Calculations on an O atom (bonded to 3 Ga; 3.11 Å from the defect) at an O vacancy holding one H (charge +1; as H on metal; the missing O was bonded to 3 Ga; nearest metals Ga at 1.7 Å, Ga at 1.9 Å, Ga at 2.8 Å, Ga at 2.9 Å and Ga at 3.2 Å) in Ga2O3 in the amorphous phase with r2SCAN (remark: not checked against measurements; a learned potential made the glass; without the cell's charged background, about 0.2 eV higher per unit of positive charge; with the core hole its sign may differ) yield an initial-state O 1s core-level binding energy shift relative to the O average in the defect-free film of 0.17 eV and an initial-state O 1s core-level binding energy shift relative to the same atom in the defect-free structure of 0.40 eV.